PBE+D3(BJ) run on monoclinic GeSe6Sn2 (C2/m, monoclinic), V_Sn⁰ center, 27-atom supercell, elemental reference states finished: defect formation energy = 2.13 eV
GGA-PBEsol run on hexagonal Mg4SrTi (P-6m2, hexagonal), V_Sr⁰ center, 36-atom supercell, elemental reference states (remark: doubtful: it includes the strain energy of another functional's geometry) finished: defect formation energy = 2.11 eV
GGA-PBEsol run on cubic cobalt antimony sulfide (P213, cubic), V_Co⁰ center, 24-atom supercell, elemental reference states finished: defect formation energy = 2.39 eV
r²SCAN run on CaZnO2 (P3m1), neutral Zn interstitial, 36-atom cell, from the pure elements (remark: doubtful: it includes the strain energy of another functional's geometry) finished: defect formation energy = 0.40 eV
PET-OMat-S (machine-learned potential) run on rhombohedral PdRuSi4 (R-3m, rhombohedral), Si_Pd⁰ center, 24-atom supercell, elemental reference states finished: defect formation energy = 1.70 eV
r²SCAN run on AlB2-type titanium diboride, V_Ti⁰ center, Ti-rich case, periodic cell with 24 atoms finished: defect formation energy = 5.56 eV
MACE-MPA-0 (machine-learned potential) run on monoclinic GeN4Si2 (Cc, monoclinic), V_N⁰ center (site 1 of 4), 28-atom supercell, elemental reference states finished: defect formation energy = 3.28 eV
GGA-PBEsol run on InCu7O4 (C2/m), neutral In-on-Cu antisite (site 2 of 4), 36-atom cell, from the pure elements finished: defect formation energy = -0.17 eV
PET-OMat-S (machine-learned potential) run on 2H-SiC (P63mc), neutral C-on-Si antisite, 36-atom cell, C-rich finished: defect formation energy = 2.96 eV
GGA-PBE run on MgZnO2 (P3m1), neutral Mg vacancy, under -1% of biaxial strain in the (0001) plane, 36-atom cell, from the pure elements finished: defect formation energy = 8.18 eV
vdW-DF-C09 run on trigonal Co3GeSi2Ti3 (P31m, trigonal), Ge_Si⁰ center, 27-atom supercell, elemental reference states (remark: doubtful: it includes the strain energy of another functional's geometry) finished: defect formation energy = 0.57 eV
PET-OMat-S (machine-learned potential) run on cubic PtSiTi (F-43m, cubic), Ti_Pt⁰ center, 24-atom supercell, elemental reference states finished: defect formation energy = 4.52 eV